Relaxed structures from a DFT study of S on Si's site at the perfect screw dislocation in Si (Fd-3m)

They can include metastable forms and reference structures, such as a clean host or a free molecule. Learned potentials proposed many of the starting structures, and made any amorphous part.

The defect in the dipole's cell (SSi575), relaxed in r2SCAN:
576
Lattice="20.3435 -18.8596 1.9249 19.8426 18.8596 -1.9245 0 0 15.3992" pbc="T T T"
Si 28.894 9.819 -0.966
Si 13.284 8.964 -0.681
Si 26.659 9.084 -0.747
Si 24.414 6.005 -0.589
Si 13.279 6.609 -0.622
Si 15.503 9.775 -0.551
Si 22.192 9.854 -0.551
Si 24.414 13.012 -0.581
Si 17.76 5.883 -0.468
Si 19.976 6.695 -0.467
Si 19.971 9.05 -0.502
Si 15.502 12.132 -0.514
Si 22.188 12.211 -0.492
Si 17.721 12.937 -0.445
Si 17.788 3.529 -0.332
Si 17.699 15.292 -0.312
Si 19.911 16.107 -0.294
Si 15.742 0.366 -0.028
Si 39.054 0.388 0.009
Si 19.846 18.459 -0.046
Si 13.578 -0.453 0.051
Si 5.596 0.441 0.082
Si 28.77 0.558 0.309
Si 24.664 -3.495 0.414
Si 13.513 -2.811 0.362
Si 5.485 2.785 0.362
Si 34.517 3.472 0.384
Si 32.296 2.647 0.502
Si 11.326 -3.701 0.644
Si 7.718 3.505 0.614
Si 11.313 -6.02 0.716
Si 26.839 -2.612 0.695
Si 7.711 5.879 0.714
Si 30.006 6.66 0.83
Si 29.148 -9.042 0.937
Si 29.145 -6.679 0.873
Si 30.018 9.023 0.911
Si 9.06 -6.683 1.038
Si 9.928 9.008 0.99
Si 27.747 5.996 1.149
Si 9.927 6.646 1.061
Si 31.358 -5.903 1.204
Si 27.743 3.667 1.211
Si 12.162 9.757 1.202
Si 25.547 9.854 1.228
Si 31.351 -3.528 1.306
Si 14.408 5.845 1.349
Si 25.547 12.218 1.294
Si 6.766 -2.664 1.377
Si 12.205 2.677 1.353
Si 25.481 2.954 1.369
Si 16.63 6.65 1.435
Si 23.315 6.723 1.377
Si 16.624 9.006 1.39
Si 23.315 9.078 1.358
Si 18.844 9.813 1.426
Si 14.379 12.913 1.4
Si 4.547 -3.484 1.497
Si 33.58 -2.802 1.542
Si 14.425 3.488 1.492
Si 21.096 5.919 1.464
Si 18.837 12.167 1.474
Si 21.055 12.973 1.459
Si 10.29 -0.55 1.605
S 25.439 0.689 1.639
Si 18.91 2.745 1.626
Si 21.117 3.564 1.591
Si 21.027 15.326 1.603
Si 33.451 -0.457 1.814
Si 23.375 -0.332 1.87
Si 2.194 0.417 1.907
Si 12.41 0.353 1.885
Si 18.997 0.396 1.899
Si 35.681 0.36 1.911
Si 16.791 -0.428 1.955
Si 6.677 -0.339 2.029
Si 19.152 -16.12 2.179
Si 21.364 -15.306 2.203
Si 21.346 -3.484 2.226
Si 16.843 -2.781 2.19
Si 21.346 -12.951 2.336
Si 19.116 -6.676 2.346
Si 14.629 -3.588 2.292
Si 23.601 -2.68 2.299
Si 35.646 2.703 2.26
Si 4.359 3.572 2.289
Si 16.881 -12.213 2.372
Si 23.565 -12.15 2.415
Si 16.884 -9.852 2.424
Si 19.109 -9.04 2.386
Si 14.637 -5.944 2.421
Si 21.343 -5.858 2.366
Si 14.655 -13.023 2.458
Si 23.568 -9.793 2.452
Si 25.802 -6.641 2.547
Si 10.16 -2.774 2.511
Si 31.114 3.451 2.534
Si 12.412 -9.095 2.618
Si 25.789 -8.993 2.597
Si 12.421 -6.744 2.628
Si 28.057 -3.553 2.671
Si 8.813 2.865 2.661
Si 31.133 5.824 2.681
Si 28.044 -5.904 2.754
Si 28.7 0.488 2.833
Si 8.713 0.559 2.935
Si 28.894 9.826 2.891
Si 7.938 -5.866 3.031
Si 32.508 -6.752 3.125
Si 28.857 2.803 3.066
Si 11.059 5.845 3.054
Si 26.662 6.713 3.138
Si 26.663 9.072 3.13
Si 7.95 -3.497 3.153
Si 11.062 3.48 3.188
Si 13.283 6.633 3.235
Si 13.277 8.995 3.176
Si 30.255 -2.798 3.263
Si 24.443 5.923 3.283
Si 19.968 9.041 3.347
Si 15.502 9.783 3.301
Si 22.19 9.845 3.3
Si 15.496 12.139 3.336
Si 24.41 13.001 3.259
Si 24.444 3.557 3.409
Si 17.753 5.875 3.381
Si 19.972 6.685 3.384
Si 22.186 12.201 3.357
Si 17.714 12.945 3.407
Si 34.712 -3.59 3.456
Si 3.395 -2.716 3.48
Si 15.564 2.7 3.472
Si 22.23 2.783 3.538
Si 17.778 3.519 3.516
Si 17.692 15.301 3.543
Si 36.923 -2.783 3.554
Si 19.903 16.111 3.562
Si 26.752 -0.619 3.717
Si 3.24 -0.377 3.821
Si 20.141 -0.398 3.831
Si 36.864 -0.43 3.782
Si 15.614 0.358 3.828
Si 22.346 0.44 3.82
Si 39.072 0.386 3.833
Si 19.825 18.461 3.828
Si 13.388 -0.459 3.932
Si 32.457 0.344 3.859
Si 5.406 0.435 3.901
Si 22.491 -16.094 4.102
Si 18.022 -15.345 4.136
Si 17.97 -3.564 4.127
Si 20.186 -2.747 4.111
Si 30.331 -0.569 4.149
Si 13.498 -2.803 4.21
Si 5.471 2.793 4.214
Si 34.499 3.482 4.242
Si 18.003 -12.988 4.275
Si 24.686 -12.935 4.343
Si 20.224 -12.18 4.269
Si 20.223 -9.822 4.313
Si 15.763 -6.726 4.332
Si 22.452 -6.661 4.316
Si 17.984 -5.92 4.261
Si 24.707 -3.509 4.292
Si 13.525 -12.254 4.428
Si 15.757 -9.085 4.363
Si 22.446 -9.02 4.361
Si 24.676 -5.868 4.431
Si 32.272 2.672 4.375
Si 26.911 -12.159 4.519
Si 13.535 -9.897 4.495
Si 26.915 -9.806 4.539
Si 11.265 -3.527 4.458
Si 26.955 -2.791 4.528
Si 7.657 3.68 4.503
Si 11.27 -5.902 4.552
Si 7.67 5.998 4.583
Si 29.156 -6.718 4.742
Si 30.013 6.642 4.674
Si 29.148 -9.069 4.795
Si 30.019 9.008 4.754
Si 9.054 -6.67 4.896
Si 9.924 6.655 4.912
Si 9.934 9.01 4.851
Si 31.405 -6.036 5.044
Si 27.798 5.87 5.014
Si 31.427 -3.717 5.12
Si 27.798 3.491 5.106
Si 12.161 9.768 5.084
Si 25.532 9.871 5.074
Si 25.533 12.226 5.146
Si 6.775 -2.696 5.198
Si 12.214 2.648 5.232
Si 14.407 5.832 5.197
Si 23.318 6.699 5.222
Si 16.624 9.003 5.239
Si 23.316 9.061 5.202
Si 4.552 -3.501 5.335
Si 25.584 2.722 5.317
Si 14.433 3.47 5.345
Si 21.095 5.912 5.313
Si 16.628 6.644 5.285
Si 18.846 9.811 5.274
Si 18.84 12.169 5.32
Si 14.383 12.912 5.262
Si 21.061 12.977 5.306
Si 33.603 -2.817 5.391
Si 21.111 3.558 5.448
Si 21.038 15.334 5.448
Si 8.693 0.528 5.457
Si 18.904 2.74 5.472
Si 25.703 0.367 5.586
Si 33.645 -0.456 5.687
Si 6.572 -0.373 5.735
Si 16.801 -0.433 5.748
Si 18.997 0.389 5.712
Si 23.472 -0.386 5.76
Si 2.191 0.416 5.805
Si 35.812 0.359 5.764
Si 12.306 0.323 5.878
Si 19.158 -16.124 6.023
Si 21.371 -15.315 6.048
Si 16.839 -2.782 6.027
Si 14.626 -3.594 6.134
Si 21.304 -3.533 6.072
Si 23.521 -2.727 6.124
Si 35.661 2.7 6.098
Si 4.355 3.571 6.145
Si 21.35 -12.96 6.183
Si 16.876 -12.214 6.222
Si 19.099 -9.051 6.237
Si 19.098 -6.695 6.198
Si 21.319 -5.89 6.213
Si 14.652 -13.02 6.317
Si 23.569 -12.16 6.265
Si 16.877 -9.857 6.275
Si 23.566 -9.805 6.301
Si 14.638 -5.949 6.26
Si 12.407 -9.093 6.439
Si 25.795 -9.036 6.444
Si 12.413 -6.734 6.428
Si 25.796 -6.68 6.392
Si 8.822 2.75 6.369
Si 31.112 3.474 6.422
Si 28.064 -3.611 6.518
Si 10.169 -2.885 6.504
Si 31.13 5.845 6.542
Si 28.034 -5.949 6.623
Si 30.349 -0.601 6.669
Si 28.892 9.811 6.733
Si 10.272 -0.58 6.782
Si 7.921 -5.864 6.888
Si 11.041 5.842 6.903
Si 26.652 6.719 6.936
Si 32.507 -6.738 7.027
Si 7.92 -3.498 7.03
Si 30.285 -2.909 6.973
Si 11.03 3.474 7.013
Si 13.284 8.962 7.024
Si 26.657 9.07 6.951
Si 28.905 2.744 7.057
Si 24.441 5.906 7.129
Si 13.278 6.607 7.081
Si 22.195 9.846 7.143
Si 24.414 13.011 7.117
Si 24.452 3.543 7.234
Si 17.762 5.879 7.231
Si 19.979 6.689 7.233
Si 19.972 9.045 7.197
Si 15.502 9.774 7.151
Si 15.502 12.132 7.189
Si 22.19 12.205 7.204
Si 34.712 -3.593 7.316
Si 3.414 -2.718 7.323
Si 15.58 2.706 7.33
Si 17.719 12.939 7.256
Si 36.919 -2.781 7.417
Si 22.235 2.762 7.379
Si 17.788 3.525 7.369
Si 17.699 15.294 7.391
Si 19.909 16.111 7.407
Si 32.382 0.311 7.566
Si 22.286 0.41 7.622
Si 13.581 -0.454 7.745
Si 3.368 -0.374 7.68
Si 20.084 -0.405 7.68
Si 26.662 -0.389 7.676
Si 36.862 -0.431 7.68
Si 15.748 0.364 7.663
Si 39.053 0.389 7.707
Si 19.843 18.462 7.654
Si 5.594 0.44 7.783
Si 22.485 -16.091 7.963
Si 18.03 -15.339 7.979
Si 17.952 -3.565 7.976
Si 20.164 -2.754 7.955
Si 28.773 0.523 7.977
Si 18.008 -12.985 8.121
Si 20.227 -12.18 8.115
Si 17.971 -5.921 8.111
Si 24.657 -3.511 8.113
Si 13.513 -2.812 8.059
Si 5.484 2.785 8.063
Si 34.516 3.468 8.082
Si 24.687 -12.934 8.203
Si 20.223 -9.824 8.161
Si 15.752 -9.083 8.215
Si 22.445 -9.022 8.209
Si 15.751 -6.725 8.184
Si 22.443 -6.665 8.162
Si 32.298 2.641 8.199
Si 13.52 -12.233 8.281
Si 13.523 -9.868 8.344
Si 24.666 -5.869 8.264
Si 11.327 -3.703 8.341
Si 26.879 -2.708 8.276
Si 7.718 3.504 8.316
Si 26.904 -12.139 8.42
Si 26.911 -9.792 8.421
Si 11.312 -6.023 8.415
Si 7.711 5.877 8.418
Si 30.013 6.669 8.532
Si 29.158 -6.714 8.603
Si 30.023 9.028 8.611
Si 29.152 -9.068 8.659
Si 9.059 -6.689 8.736
Si 9.927 9.007 8.71
Si 27.761 6.002 8.85
Si 9.926 6.644 8.773
Si 31.367 -5.917 8.911
Si 27.745 3.682 8.919
Si 12.163 9.755 8.909
Si 25.547 9.851 8.923
Si 31.368 -3.542 9.011
Si 14.409 5.843 9.049
Si 23.319 9.067 9.047
Si 25.548 12.216 8.991
Si 6.767 -2.665 9.076
Si 12.205 2.673 9.053
Si 16.63 6.648 9.132
Si 23.322 6.708 9.062
Si 16.625 9.005 9.089
Si 18.844 9.814 9.122
Si 14.38 12.912 9.105
Si 4.546 -3.485 9.196
Si 33.592 -2.807 9.247
Si 25.561 2.787 9.178
Si 14.424 3.485 9.19
Si 21.102 5.909 9.161
Si 18.837 12.169 9.172
Si 21.055 12.976 9.152
Si 10.294 -0.551 9.304
Si 18.912 2.738 9.325
Si 21.122 3.553 9.288
Si 21.028 15.329 9.3
Si 33.468 -0.462 9.513
Si 25.502 0.429 9.518
Si 23.338 -0.383 9.606
Si 2.192 0.419 9.607
Si 12.416 0.351 9.583
Si 18.988 0.388 9.595
Si 35.691 0.36 9.611
Si 16.785 -0.431 9.652
Si 6.678 -0.341 9.728
Si 19.15 -16.119 9.876
Si 21.363 -15.304 9.902
Si 21.287 -3.539 9.917
Si 16.84 -2.783 9.888
Si 21.345 -12.949 10.035
Si 19.093 -6.699 10.044
Si 14.628 -3.589 9.991
Si 23.498 -2.724 9.968
Si 35.651 2.704 9.958
Si 4.359 3.577 9.989
Si 16.878 -12.22 10.07
Si 23.564 -12.148 10.115
Si 16.875 -9.862 10.123
Si 19.098 -9.056 10.085
Si 14.637 -5.944 10.12
Si 21.312 -5.893 10.06
Si 14.654 -13.027 10.157
Si 23.566 -9.79 10.152
Si 25.794 -6.629 10.239
Si 10.163 -2.775 10.21
Si 31.149 3.481 10.242
Si 12.415 -9.091 10.317
Si 25.787 -8.985 10.296
Si 12.422 -6.742 10.327
Si 28.037 -3.491 10.334
Si 28.029 -5.862 10.442
Si 8.814 2.863 10.362
Si 31.151 5.846 10.382
Si 28.794 0.559 10.501
Si 8.715 0.557 10.633
Si 28.896 9.831 10.59
Si 7.939 -5.867 10.729
Si 32.509 -6.754 10.833
Si 28.9 2.866 10.762
Si 11.062 5.839 10.757
Si 26.659 6.722 10.832
Si 26.664 9.079 10.828
Si 7.952 -3.498 10.851
Si 30.25 -2.777 10.946
Si 11.063 3.475 10.89
Si 13.285 6.632 10.936
Si 13.279 8.994 10.879
Si 24.432 5.949 10.987
Si 19.968 9.044 11.041
Si 15.505 9.782 11.001
Si 22.187 9.854 10.983
Si 15.498 12.138 11.039
Si 22.186 12.208 11.047
Si 24.411 13.002 10.955
Si 24.441 3.597 11.087
Si 17.753 5.874 11.077
Si 19.97 6.689 11.073
Si 17.716 12.945 11.107
Si 34.712 -3.592 11.165
Si 3.396 -2.715 11.179
Si 15.562 2.698 11.17
Si 22.237 2.778 11.233
Si 17.774 3.518 11.21
Si 17.693 15.301 11.244
Si 36.923 -2.782 11.258
Si 19.904 16.111 11.262
Si 26.761 -0.335 11.415
Si 3.24 -0.375 11.52
Si 20.104 -0.398 11.55
Si 36.865 -0.429 11.487
Si 15.615 0.357 11.53
Si 22.288 0.429 11.509
Si 39.073 0.388 11.536
Si 19.827 18.461 11.529
Si 13.39 -0.46 11.633
Si 5.407 0.437 11.6
Si 32.488 0.353 11.559
Si 22.491 -16.091 11.801
Si 18.026 -15.343 11.836
Si 17.962 -3.566 11.83
Si 20.172 -2.749 11.811
Si 30.368 -0.549 11.835
Si 13.501 -2.804 11.911
Si 5.471 2.795 11.913
Si 34.516 3.489 11.944
Si 18.004 -12.986 11.975
Si 24.686 -12.929 12.043
Si 20.226 -12.177 11.97
Si 20.223 -9.819 12.013
Si 15.762 -6.725 12.034
Si 22.445 -6.653 12.013
Si 17.981 -5.921 11.963
Si 24.646 -3.48 11.962
Si 13.538 -12.242 12.128
Si 15.76 -9.082 12.064
Si 22.446 -9.013 12.062
Si 24.667 -5.844 12.119
Si 26.859 -2.646 12.117
Si 32.295 2.68 12.077
Si 26.911 -12.149 12.219
Si 13.541 -9.888 12.196
Si 26.912 -9.793 12.239
Si 11.267 -3.526 12.158
Si 7.658 3.682 12.2
Si 11.273 -5.9 12.252
Si 7.67 6.001 12.279
Si 29.135 -6.658 12.446
Si 30.02 6.656 12.372
Si 29.135 -9.027 12.498
Si 9.93 9.022 12.54
Si 30.023 9.019 12.454
Si 9.056 -6.666 12.596
Si 9.923 6.663 12.605
Si 31.397 -6.019 12.741
Si 27.802 5.894 12.71
Si 31.401 -3.7 12.82
Si 27.806 3.521 12.802
Si 12.159 9.776 12.78
Si 25.532 9.879 12.772
Si 25.534 12.232 12.845
Si 6.777 -2.696 12.896
Si 12.216 2.644 12.932
Si 14.409 5.831 12.896
Si 23.295 6.752 12.899
Si 16.627 9.003 12.938
Si 23.304 9.098 12.893
Si 4.554 -3.501 13.033
Si 25.562 2.828 13.009
Si 14.434 3.469 13.045
Si 21.086 5.929 13.005
Si 16.63 6.644 12.983
Si 18.848 9.812 12.971
Si 18.843 12.169 13.018
Si 14.38 12.915 12.961
Si 21.063 12.976 13.003
Si 33.588 -2.812 13.092
Si 21.097 3.575 13.121
Si 21.04 15.332 13.147
Si 8.694 0.529 13.155
Si 18.896 2.746 13.166
Si 25.655 0.495 13.334
Si 33.645 -0.453 13.398
Si 6.573 -0.372 13.433
Si 23.456 -0.365 13.435
Si 18.983 0.396 13.426
Si 16.793 -0.431 13.46
Si 2.193 0.416 13.505
Si 35.813 0.362 13.472
Si 12.307 0.321 13.579
Si 19.16 -16.121 13.724
Si 21.373 -15.311 13.749
Si 16.842 -2.781 13.734
Si 14.629 -3.591 13.839
Si 21.303 -3.52 13.774
Si 23.519 -2.704 13.832
Si 35.668 2.704 13.802
Si 4.356 3.573 13.844
Si 21.352 -12.954 13.884
Si 16.882 -12.209 13.924
Si 19.104 -9.045 13.939
Si 19.103 -6.688 13.899
Si 21.324 -5.878 13.916
Si 14.659 -13.013 14.018
Si 23.572 -12.15 13.966
Si 16.881 -9.851 13.976
Si 23.568 -9.792 14.002
Si 14.641 -5.946 13.963
Si 12.411 -9.087 14.139
Si 25.796 -9.011 14.141
Si 12.416 -6.73 14.13
Si 25.791 -6.645 14.085
Si 8.822 2.751 14.066
Si 31.125 3.481 14.117
Si 27.975 -3.431 14.216
Si 10.171 -2.883 14.204
Si 31.132 5.85 14.239
Si 27.998 -5.825 14.308
Si 30.324 -0.58 14.357
Si 10.272 -0.578 14.483
Si 7.922 -5.86 14.588
Si 11.043 5.842 14.594
Si 26.651 6.736 14.633
Si 32.502 -6.728 14.724
Si 7.921 -3.495 14.73
Si 30.25 -2.882 14.666
Si 28.913 2.757 14.747
Si 11.031 3.474 14.708
Si 24.384 3.671 14.861
Si 34.704 -3.59 15.014
Si 3.416 -2.718 15.021
Si 15.58 2.707 15.031
Si 36.915 -2.781 15.115
Si 22.209 2.805 15.057
Si 32.365 0.323 15.265
Si 22.304 0.457 15.3
Si 3.37 -0.375 15.378
Si 20.1 -0.389 15.387
Si 36.862 -0.431 15.385
Si 26.632 -0.306 15.377
Si 22.486 -16.09 15.662
Si 18.036 -15.336 15.682
Si 17.967 -3.554 15.682
Si 20.185 -2.736 15.666
Si 18.012 -12.981 15.823
Si 20.231 -12.174 15.816
Si 17.98 -5.912 15.814
Si 24.689 -12.931 15.902
Si 20.229 -9.817 15.862
Si 15.757 -9.077 15.916
Si 22.45 -9.011 15.912
Si 15.758 -6.719 15.887
Si 22.453 -6.65 15.866
Si 13.523 -12.229 15.981
Si 13.527 -9.864 16.045
Si 24.677 -5.856 15.975
Si 26.905 -12.133 16.115
Si 26.911 -9.782 16.113
